Computed values

Q: What does DFT-r2SCAN give for Al<sub>2</sub>Cu<sub>3</sub>Ni [#47]?
A: The lowest ω<sub>opt</sub>(Γ) (< 0 if imaginary) is 137.5 cm-1.

Q: What does rev-vdW-DF2 give for WMoSSe3 [Pm] (+1.6% uniaxial strain along [010], other dimensions held)?
A: The computed energy band gap is 0.81 eV.

Task: estimate the DD-r²SCANH result for BaMg2Si2O7 [C2/c].
Answer: computed energy band gap 8.61 eV

Task: estimate the mBEEF result for FeNi<sub>5</sub> [#65].
Answer: density of states within about 0.2 eV of the Fermi energy 0.622 states/eV per atom, spin polarization ratio near the Fermi energy -53.97 % and maximum site-projected spin moment 3.095 μB

Q: What does DFT-PBEsol give for CuNiPt<sub>2</sub>Sc<sub>4</sub> [#166]?
A: The computed energy band gap is 0.00 eV.

Q: What does LMBJ give for AgF<sub>2</sub>LiSr<sub>2</sub>Te<sub>2</sub> [#115]?
A: The CBM effective mass is 0.36 m0.

Q: What does DFT-PBEsol give for BaSiZn<sub>2</sub> [#59]?
A: The atomic volume is 21.5 Å^3/atom.

Q: What does DFT-PBEsol give for LiSe<sub>2</sub> [#205]?
A: The density of states within about 0.4 eV of the Fermi energy is 0.807 states/eV per atom.